Simulation summary

With LAK ΔSCF on r2SCAN geometries, we obtain for an O atom (neighbours Ga at 1.79 Å (which has 4 O), Ga at 2.00 Å (5 O), In at 2.13 Å (5 O); 2.48 Å from the defect) at interstitial H (charge -1; as H on metal; nearest metals Ga at 1.8 Å, In at 2.0 Å, Ga at 2.8 Å, Ga at 3.0 Å and Ga at 3.2 Å) in amorphous In-Ga-Zn oxide (In:Ga:Zn = 2:3:1) (remark: not checked against measurements; a learned potential made the glass; usually not the lowest form at this charge; without the cell's charged background, about 0.2 eV higher per unit of positive charge) a ΔE$_B$(O 1s) with respect to the pristine-film O average of -0.49 eV.
With HSE06 ΔSCF on r2SCAN+rVV10 geometries, we obtain for an O atom (bonded to H and S; donating an H bond to O) of intact adsorbed MeSO3H on hydroxylated monoclinic HfO2(-111), with 2.3 terminal OH and 2.3 bridging OH per nm² (coverage 0.76 per nm²) (remark: not checked against measurements; at best metastable, as a reacted form is lower) a core-level O 1s binding-energy shift (relative to O bonded to H and S in gaseous MeSO3H) of -0.40 eV.
With HSE06 ΔSCF, we obtain for an O atom (bonded to 3 Hf at 2.00 to 2.20 Å; 3.5 Å from the defect's centre; 4.3 Å into the amorphous HfO2 from the interface) at interstitial H (charge -1; 3.0 Å into the amorphous HfO2 from the interface) in a stack of HfO$_2$ on SiO$_2$ (both amorphous) (remark: atoms' shifts narrowly missed their lab check; one small model of the interface) a ΔE$_B$(O 1s) relative to the same atom in the defect-free system of -0.15 eV.
Calculations on the P-O pair ($\mathrm{P_{Si}}$–$\mathrm{O_{i}}$) in 4H-carborundum (4H polytype, charge -1, on the Si site with 4 C at 1.88 to 1.89 Å, atom: O with 1 P at 1.77 Å, 3 Si at 1.78 to 1.80 Å and 5 C at 2.27 to 2.32 Å, part of the defect) with r2SCAN ΔSCF (remark: such values missed their lab check) yield an O 1s core-level binding energy shift relative to substitutional O on the C site in charge state +2 of -3.95 eV, an initial-state contribution to the O 1s core-level shift relative to substitutional O on the C site in charge state +2 of -4.68 eV and a final-state relaxation contribution to the O 1s BE shift (reference: O on the C sublattice at charge +2) of 0.73 eV.
Calculations on the O atom (of those within 4 Å) whose 1s level changes most at an O vacancy holding one H (charge +1) in amorphous phase of In-Ga-Zn-O with 1:4:1 cation stoichiometry with r2SCAN ΔSCF (remark: not checked against measurements; a learned potential made the glass; without the cell's charged background, about 0.2 eV higher per unit of positive charge; some sites include a lasting rearrangement of the glass) yield an O 1s BE shift vs. the defect-free film's O mean (average of 6 sites) of 0.42 eV, a minimum ΔE$_B$(O 1s) over 6 sites, referenced to the mean for O in the defect-free film of -0.26 eV and a highest of 6 site-resolved oxygen 1s binding-energy shifts, with the oxygen mean in the defect-free film taken as zero of 1.00 eV.
With PBEsol ΔSCF on r2SCAN+rVV10 geometries, we obtain for an O atom (bonded to 2 O, and to Ir of the surface) of intact adsorbed O3 on bare Ir(111) (coverage 0.98 per nm²) (remark: not checked against measurements; at best metastable, as a reacted form is lower) a core-level O 1s binding-energy shift (relative to O bonded to 2 O in gaseous O3, after adding the adsorbate-free surface's work function) of -8.64 eV.
Calculations on the O atom (of those within 4 Å) whose 1s level changes most at an O vacancy holding one H (charge -1; with two electrons trapped on metals) in In-Ga-O in the amorphous phase (In:Ga at. ratio 1:1) with LAK ΔSCF on r2SCAN geometries (remark: not checked against measurements; a learned potential made the glass; without the cell's charged background, about 0.2 eV higher per unit of positive charge; some sites may ionize in a larger cell; most sites are probably less stable than at charge +1) yield an O 1s BE shift vs. the defect-free film's O mean (average of 10 sites) of -0.52 eV, a minimum ΔE$_B$(O 1s) over 10 sites, referenced to the mean for O in the defect-free film of -0.97 eV and a highest of 10 site-resolved oxygen 1s binding-energy shifts, with the oxygen mean in the defect-free film taken as zero of 0.01 eV.
Calculations on an O atom (bonded to 2 Si at 1.63 to 1.67 Å with an angle of 117°; 3.1 Å from the defect's centre; 0.4 Å into the amorphous SiO2 from the interface) at a Ge dangling bond (backed by two Si and one Ge) (charge +1; 1.7 Å into the Si0.5Ge0.5 from the interface) in a stack of SiO2 on relaxed Si0.5Ge0.5(001) with r2SCAN ΔSCF on HSE06 geometries (remark: atoms' shifts narrowly missed their lab check; one small model of the interface; the alloy is an ordered stand-in; a final state kept from drawing electrons into an empty level) yield a ΔE$_B$(O 1s) relative to the same atom in the defect-free system of 0.45 eV.
Calculations on an O atom (neighbours Ga at 1.85 Å (which has 4 O), Zn at 2.05 Å (5 O), In at 2.17 Å (5 O), In at 2.42 Å (5 O)) in amorphous InGaZnO4 (defect-free, quenched sample 6) with HSE06 ΔSCF on r2SCAN geometries (remark: not checked against measurements; a learned potential made the glass) yield a ΔE$_B$(O 1s) with respect to the pristine-film O average of 0.16 eV.
With PBEsol ΔSCF on r2SCAN geometries, we obtain for an O atom (bonded to 1 Si at 1.61 Å and 1 W at 1.95 Å with an angle of 135°; 2.2 Å into the amorphous SiO2 from the electrode's outer plane) in a stack of W(110)–amorphous SiO$_2$–W(110) junction with O added at an areal density of 1.8 nm⁻² (remark: atoms' shifts narrowly missed their lab check; one small model of the interface; the stack has a lower, rebuilt form; the shift's zero is unsure by a few tenths of an eV) a ΔE$_B$(O 1s) relative to the a-SiO$_2$ average taken 3–5.5 Å from the metal electrode of -1.56 eV, an initial-state term of ΔE$_B$(O 1s) relative to the mean E$_B$ at 3–5.5 Å from the metal in the a-SiO$_2$ of -0.06 eV and an O 1s binding-energy shift due to final-state effects (reference: average line in amorphous SiO$_2$, 3 to 5.5 Å from the metal) of -1.50 eV.
With r2SCAN ΔSCF on HSE06 geometries, we obtain for an O atom (bonded to 3 Hf at 1.97 to 2.26 Å; 5.7 Å into the amorphous HfO2 from the interface) in a stack of HfO$_2$ on InGaZnO$_4$ (both amorphous) (remark: atoms' shifts narrowly missed their lab check; one small model of the interface; the band offset between the layers probably has the wrong sign) an O 1s BE shift (reference: mean peak position inside the amorphous InGaZnO$_4$ film) of -1.04 eV.
Calculations on an O atom (bonded to 2 Si at 1.60 to 1.61 Å with an angle of 147°; 5.7 Å into the amorphous SiO2 from the interface) in a stack of SiO$_2$/GaN(1$\bar{1}$00) with r2SCAN ΔSCF on HSE06 geometries (remark: atoms' shifts narrowly missed their lab check; one small model of the interface) yield an O 1s BE shift (reference: mean peak position inside the amorphous SiO$_2$ film) of -0.15 eV.
With HSE06 ΔSCF on r2SCAN geometries, we obtain for an O atom (neighbours Zn at 1.83 Å (which has 4 O), Zn at 1.91 Å (4 O), Zn at 1.92 Å (4 O)) in amorphous phase of In-Ga-Zn-O with 1:1:2 cation stoichiometry (melt-quench model no. 1, without defects) (remark: not checked against measurements; a learned potential made the glass) a ΔE$_B$(O 1s) with respect to the pristine-film O average of -0.76 eV.
With r2SCAN ΔSCF, we obtain for an O atom (bonded to 2 Al at 1.78 to 1.80 Å and 1 Ti at 2.03 Å; 3.0 Å from the defect's centre; 2.1 Å into the amorphous Al2O3 from the electrode's outer plane) at an N vacancy (in the electrode's outer plane) in a stack of TiN(001)/a-Al$_2$O$_3$/TiN(001) MIM structure with 5.2 added oxygen atoms per nm² (remark: atoms' shifts narrowly missed their lab check; one small model of the interface; the stack has a lower, rebuilt form; includes a wider rearrangement of the stack; atoms move off their sites) a ΔE$_B$(O 1s) relative to the same atom in the defect-free system of 1.58 eV.
With r2SCAN ΔSCF, we obtain for Si on Zn's site next to a vacancy of Zn in wurtzite ZnO in P63mc (charge 0, atom: O with 3 Zn at 1.88 to 1.89 Å, 2.1 Å from the defect) (remark: such values missed their lab check) an O 1s core-level shift relative to the perfect crystal of -1.25 eV, an initial-state term of ΔE$_B$(O 1s) (defective minus perfect crystal) of -1.29 eV and a final-state contribution to the O 1s core-level shift relative to the perfect crystal of 0.04 eV.
Calculations on an O atom (bonded to 2 Al at 1.87 to 1.94 Å, 1 Zn at 2.04 Å and 1 In at 2.35 Å; 0.2 Å into the amorphous In3GaZn2O8 from the interface) in a stack of Al$_2$O$_3$ on In$_3$GaZn$_2$O$_8$ (both amorphous) with r2SCAN ΔSCF on HSE06 geometries (remark: atoms' shifts narrowly missed their lab check; one small model of the interface) yield an O 1s BE shift (reference: mean peak position inside the amorphous In$_3$GaZn$_2$O$_8$ film) of 0.93 eV.
Calculations on an O atom (neighbours Zn at 1.92 Å (which has 3 O), Zn at 1.96 Å (4 O), Zn at 2.03 Å (4 O), Zn at 2.06 Å (5 O); 2.75 Å from the defect) at an O vacancy (charge +2; the missing O was bonded to 1 In and 3 Zn; nearest metals In at 2.3 Å, Zn at 2.4 Å, Zn at 2.5 Å, Zn at 2.7 Å and Zn at 3.3 Å) in In-Zn-O in the amorphous phase (In:Zn at. ratio 1:2) with HSE06 ΔSCF on r2SCAN geometries (remark: not checked against measurements; a learned potential made the glass; without the cell's charged background, about 0.2 eV higher per unit of positive charge) yield a ΔE$_B$(O 1s) with respect to the pristine-film O average of 0.50 eV.
With PBEsol ΔSCF on r2SCAN+rVV10 geometries, we obtain for an O atom (bonded to H and C) of intact adsorbed EtCOOH on pristine Rh(111) (areal coverage of 1.01 per square nanometer) (remark: not checked against measurements) a core-level O 1s binding-energy shift (relative to O bonded to H and C in gaseous EtCOOH, after adding the adsorbate-free surface's work function) of -1.71 eV.
Calculations on an O atom (neighbours In at 2.09 Å (which has 6 O), In at 2.15 Å (6 O), In at 2.18 Å (6 O), In at 2.32 Å (6 O)) in In$_2$O$_3$ in the amorphous phase (melt-quench model no. 2, without defects) with LAK ΔSCF on r2SCAN geometries (remark: not checked against measurements; a learned potential made the glass) yield a ΔE$_B$(O 1s) with respect to the pristine-film O average of -0.02 eV.
With PBEsol ΔSCF on r2SCAN+rVV10 geometries, we obtain for an O atom (in C2H7HfO2S; bonded to C and Hf; one of 2 alike) of the adsorbed product of the step O-Hf(OMe)3* + H2S → O-Hf(OMe)2(SH)* + MeOH (earlier: Hf(OMe)4 monomer binds at O-H and loses OMe as MeOH) on α-cristobalite SiO$_2$ (101) with silanol number α$_{OH}$ = 4.9 nm⁻² (single silanols) (areal coverage of 0.61 per square nanometer) (remark: not checked against measurements; the product may have lower forms) an O 1s BE shift (ref. O bound to C and Hf in Hf(OMe)4 vapor) of 0.33 eV.
Calculations on an O atom (bonded to C, and to Zr of the surface; accepting an H bond from O) of intact adsorbed HCOOH on hydroxyl-covered monoclinic ZrO$_2$($\bar{1}$11) with a bridging OH density of 4.5 × 10¹⁴ cm⁻² (areal coverage of 0.75 per square nanometer) with HSE06 ΔSCF on r2SCAN+rVV10 geometries (remark: not checked against measurements; at best metastable, as a reacted form is lower; a bond of the surface opens) yield a ΔBE(O 1s) vs. O bonded to C in HCOOH(g) of -3.16 eV.
With PBEsol ΔSCF on HSE06 geometries, we obtain for an O atom (bonded to 3 Al at 1.79 to 1.82 Å; 4.4 Å from the defect's centre; 0.8 Å into the amorphous Al2O3 from the interface) at an O vacancy (charge 0; 5.1 Å into the amorphous Al2O3 from the interface) in a stack of Al$_2$O$_3$ on InGaZnO$_4$ (both amorphous) (remark: atoms' shifts narrowly missed their lab check; one small model of the interface) a ΔE$_B$(O 1s) relative to the same atom in the defect-free system of -0.12 eV, an O 1s ΔBE, initial-state part (with defect minus without, same atom) of -0.10 eV and a contribution of final-state screening to the oxygen 1s XPS shift compared with the same atom without the defect of -0.02 eV.
With PBEsol ΔSCF on r2SCAN+rVV10 geometries, we obtain for an O atom (bonded to C and Al; accepting 2 H bonds from O) of intact adsorbed AlMe2(OiPr) on hydroxylated α-Al$_2$O$_3$(0001) surface with 15.3 bridging OH groups per nm² (areal coverage of 0.73 per square nanometer) (remark: not checked against measurements) a ΔBE(O 1s) vs. O bonded to C and Al in AlMe2(OiPr)(g) of -1.51 eV.
With PBEsol ΔSCF on HSE06 geometries, we obtain for an O atom (bonded to 2 Si at 1.62 to 1.64 Å with an angle of 117°; 2.5 Å into the amorphous SiO2 from the Si/SiO2 interface at the channel's lower face) in a stack of Al2O3/SiO2 on Si(001) (remark: atoms' shifts narrowly missed their lab check; one small model of the interface) an O 1s BE shift (vs. mean line inside the a-SiO$_2$ on top of the channel) of 0.10 eV, an O 1s initial-state shift with respect to the average binding energy in the interior of the amorphous SiO$_2$ on top of the channel of 0.18 eV and a core-hole relaxation part of the O 1s chemical shift with respect to the interior average of the amorphous SiO$_2$ on the channel's upper surface of -0.08 eV.
With r2SCAN ΔSCF, we obtain for an O atom (neighbours Zn at 1.93 Å (which has 4 O), Zn at 1.96 Å (5 O), In at 2.01 Å (5 O), Zn at 2.07 Å (5 O)) in In-Zn-O in the amorphous phase (In:Zn at. ratio 2:1) (melt-quench model no. 2, without defects) (remark: not checked against measurements; a learned potential made the glass) a ΔE$_B$(O 1s) with respect to the pristine-film O average of -0.07 eV.
Calculations on Pt on Hf's site in HfZrO4 in Pc (polar orthorhombic phase, Hf and Zr in alternate (001) planes, charge 0, atom: O with 1 Hf at 2.01 Å and 2 Zr at 2.02 to 2.13 Å, 2.9 Å from the defect) with PBEsol ΔSCF on r2SCAN geometries (remark: such values missed their lab check) yield an O 1s core-level shift relative to the same site in the perfect crystal of -0.57 eV and a ΔE$_B$(O 1s) relative to the perfect-crystal O site average of -0.34 eV.
With HSE06 ΔSCF on r2SCAN geometries, we obtain for an O atom (neighbours Zn at 2.05 Å (which has 5 O), In at 2.12 Å (5 O), In at 2.17 Å (5 O), Zn at 2.19 Å (4 O); 2.44 Å from the defect) at an O vacancy holding two H (charge 0; as two H on metals; the missing O was bonded to 1 In and 3 Zn; nearest metals Zn at 1.9 Å, Zn at 1.9 Å, In at 2.1 Å, Zn at 2.2 Å and In at 3.6 Å) in amorphous phase of In-Ga-Zn-O with 5:1:6 cation stoichiometry (remark: not checked against measurements; a learned potential made the glass) a ΔE$_B$(O 1s) with respect to the pristine-film O average of -0.07 eV.
With PBEsol ΔSCF on HSE06 geometries, we obtain for an O atom (bonded to 2 Zr at 2.01 to 2.20 Å and 1 Hf at 2.11 Å; 3.0 Å from the defect's centre; 1.8 Å into the orthorhombic Hf0.5Zr0.5O2 from the interface) at an O vacancy (charge -1; spin moment 1 μB; 0.3 Å into the orthorhombic Hf0.5Zr0.5O2 from the interface) in a stack of (100)-oriented orthorhombic Hf$_{0.5}$Zr$_{0.5}$O$_2$ on amorphous SiO$_2$ (remark: atoms' shifts narrowly missed their lab check; one small model of the interface; the alloy is an ordered stand-in; the mean of any spin-split line) a core-level O 1s binding-energy shift (relative to the mean line inside the orthorhombic Hf0.5Zr0.5O2 without the defect) of -0.24 eV.
Calculations on an O atom (bonded to 1 Si at 1.62 Å and 2 Hf at 2.08 to 2.28 Å; 0.5 Å into the amorphous SiO2 from the SiO2/Hf0.5Zr0.5O2 interface nearest the channel's lower face) in a stack of Hf$_{0.5}$Zr$_{0.5}$O$_2$ on SiO$_2$/Si(001) with PBEsol ΔSCF on HSE06 geometries (remark: atoms' shifts narrowly missed their lab check; one small model of the interface) yield an O 1s BE shift (vs. mean line inside the a-SiO$_2$ on top of the channel) of -0.21 eV, an O 1s initial-state shift with respect to the average binding energy in the interior of the amorphous SiO$_2$ on top of the channel of 0.41 eV and a core-hole relaxation part of the O 1s chemical shift with respect to the interior average of the amorphous SiO$_2$ on the channel's upper surface of -0.62 eV.
Calculations on an O atom (of a hydroxyl; neighbours Ga at 1.96 Å (which has 4 O), Ga at 2.20 Å (5 O), In at 2.37 Å (5 O); H at 0.976 Å; 0.98 Å from the defect) at interstitial H (charge -1; as a hydroxyl; nearest metals Ga at 2.5 Å, Ga at 2.6 Å, In at 2.8 Å, Ga at 3.1 Å and Ga at 3.1 Å) in amorphous phase of In-Ga-Zn-O with 2:1:1 cation stoichiometry with LAK ΔSCF on r2SCAN geometries (remark: a learned potential made the glass; it may ionize in a larger cell; metals trap two of the electrons, and in HSE06 such forms are almost never as stable as charge +1; includes a lasting rearrangement of the glass; without the cell's charged background, about 0.2 eV higher per unit of positive charge) yield a ΔE$_B$(O 1s) with respect to the pristine-film O average of 1.60 eV.
Calculations on an O atom (of a hydroxyl; neighbours In at 2.24 Å (which has 5 O), In at 2.31 Å (5 O), In at 2.52 Å (6 O); H at 0.971 Å; 0.97 Å from the defect) at interstitial H (charge -1; as a hydroxyl; nearest metals In at 2.7 Å, In at 2.7 Å, In at 2.9 Å, In at 3.1 Å and Zn at 3.1 Å) in In-Zn-O in the amorphous phase (In:Zn at. ratio 1:1) with LAK ΔSCF on r2SCAN geometries (remark: a learned potential made the glass; it may ionize in a larger cell; metals trap two of the electrons, and in HSE06 such forms are almost never as stable as charge +1; includes a lasting rearrangement of the glass; without the cell's charged background, about 0.2 eV higher per unit of positive charge) yield a ΔE$_B$(O 1s) with respect to the pristine-film O average of 1.54 eV.
Calculations on a surface O atom (bonded to 3 La, and to Hf of the adsorbate; 0.9 Å below the adsorbate-free surface's top heavy atom) beside the adsorbed product of the step O-H* + HfCl4 → O-HfCl3* + HCl on hydroxylated hexagonal La2O3(0001), with 10.0 OH per nm² (coverage 0.83 per nm²) with r2SCAN ΔSCF on r2SCAN+rVV10 geometries (remark: its lab check passed, but had no case like this; one of several forms of this termination; the surface is metastable, as it has a lower form; the substrate's O line converged slowly; the product may have lower forms; a little less sure, as it converged slowly) yield a ΔBE(O 1s) vs. the substrate peak of 1.02 eV and a ΔBE_final(O 1s) vs. substrate peak of 0.36 eV.